Calculated properties

MACE-MPA-0 (machine-learned potential) run on Ca1 O6 Os1 Sr2 in Fm3̄m finished: energy of formation = -2.4 eV/atom
WC run on B1 Fe1 Ni1 in Fmmm finished: density of states within about 0.2 eV of the Fermi level = 0.812 states/eV per atom, spin polarisation near the Fermi level = -12.63 %, largest spin moment on one atom = 1.779 μB
PET-MAD-S 1.6 (machine-learned potential) run on 24R-SiC finished: energy of formation = -0.3 eV/atom; vs experimental value: SiC (β, F-43m): formation enthalpy -65.27 kJ/mol (298.15 K)
HSE06@PBE run on C2 Li4 N3 P1 in Amm2 finished: computed band gap = 3.0 eV